First-principles data

As2 Ni1 Ti6, (101̄0)-cut slab, about 12 Å thick (on the ordered crystal's own axes), with Hf for the outermost Ti; DFT-PBEsol (remark: doubtful); magnetic moment: 0.11 μB per atom
Co5 Cu2 Ta1 in I4/mmm; BEEF-vdW (remark: doubtful: the result may owe much to the strain of another method's geometry); magnetic moment: 0.71 μB per atom
Ir1 Mo1 O6 Ru1 in P3m1; DFT-PBEsol; magnetic moment: 0.21 μB per atom
Co4 Ge1 Mn8 Si3 in P4̄3m; DFT-PBEsol; magnetic moment: 0.75 μB per atom
Al5 Ga1 Mn4(100) surface in C2/m, 11.8 Å film; DFT-r2SCAN; magnetic moment: 1.29 μB per atom
Br6 Cr1 Cs2 Li1(112̄0) surface in P3̄m1, 11.2 Å film; HSE12s; magnetic moment: 0.30 μB per atom
Ag1 Co1 Cu1(110) surface in C2/m, 10.1 Å film; r2SCAN+rVV10; magnetic moment: 0.64 μB per atom
Al1 Fe2 Si1(110) surface in P4/mmm, 15.7 Å film; DFT (LDA); magnetic moment: 0.22 μB per atom
Co2 Ni5 Pd2(100) surface in C2/m, 20.5 Å film; DFT-HSE06; magnetic moment: 1.02 μB per atom
Heusler NbCo₂Al in Fm3̄m; DFT (LDA); magnetic moment: 0.44 μB per atom; vs measured: saturation moment per atom = 0.338 μB (L2_1)
I1 Na1 Ni1 O6(112̄0) surface in P312, 7.4 Å film; DFT-HSE06; magnetic moment: 0.15 μB per atom
Fe3 Si1 Y2(101̄0) surface in P6₃/mmc, 13.2 Å film; DFT-PBEsol; magnetic moment: 0.79 μB per atom
Al4 Mn1(110) surface in I4/m, 13.2 Å film; WC; magnetic moment: 0.38 μB per atom
Co1 Fe4 Zr5 in P4/mmm; DFT-HSE06; magnetic moment: 0.49 μB per atom
Ga3 Ge1 Mn8 in Amm2; DFT-PBEsol; magnetic moment: 1.14 μB per atom
Bi1 Mn1 O4(110) surface in I4₁/amd, 5.1 Å film; r2SCAN+rVV10; magnetic moment: 0.33 μB per atom
CrSCl (chromium sulfide chloride) in P3m1, 2D slab, 1 layer; DFT-HSE06; magnetic moment: 1.00 μB per atom
Ag1 Gd1 Si1 in P6̄2m; DFT-r2SCAN; magnetic moment: 2.35 μB per atom
CmAs, (001)-cut slab, about 12 Å thick; HISS; magnetic moment: 3.50 μB per atom
Pt4 Ru1 Ta1 in F4̄3m; DFT-HSE06; magnetic moment: 0.23 μB per atom
Cu2 La3 Sn2(100) surface in Immm, 6.6 Å film; r2SCAN+D3(BJ)-ATM; magnetic moment: 0.28 μB per atom
MoIr3Co2 in P-1; DFT-r2SCAN; magnetic moment: 0.54 μB per atom
CoNi2, (001) film, about 10 Å thick; HSE03; magnetic moment: 1.20 μB per atom
ZrMnGe in I4/mmm; r2SCAN+rVV10; magnetic moment: 1.22 μB per atom